First-principles data

formula	symmetry	method	E$_{form}$ [eV per atom]
GaB	Cccm	r2SCAN	0.07
MgGa$_2$TiO$_6$	P6$_3$mc	r2SCAN	-2.67
AuVCl$_6$	P2$_1$/c	r2SCAN+U+rVV10	-0.93
Ba$_6$AuScAl$_2$Ta$_2$O$_{18}$	Immm	r2SCAN	-2.96
Mg$_2$TaO$_4$	Cc	r2SCAN	-2.91
La$_3$FeAl$_2$O$_9$	P$\bar{3}$c1	r2SCAN+U	-3.40
LaVF$_7$	P2$_1$/c	r2SCAN+U+rVV10	-3.67
CaZnSnN$_2$	P2$_1$/m	r2SCAN	-0.56
TlAuSe$_2$	P4/mbm	r2SCAN+rVV10	-0.25
Mg$_2$Pd$_2$H	Cmce	r2SCAN	-0.55
Ca3Zr2As3	I4/mmm	r2SCAN	-1.16
MgBeMo2N4	P3m1	r2SCAN	-0.84
IrTaO5	P21/c	r2SCAN+rVV10	-1.93
AlHf$_3$N$_5$	Pm	r2SCAN	-1.72
TiSiOF$_6$	P2$_1$	r2SCAN+rVV10	-3.49
TiTaO$_3$	P$\bar{6}$2m	r2SCAN+U	-2.70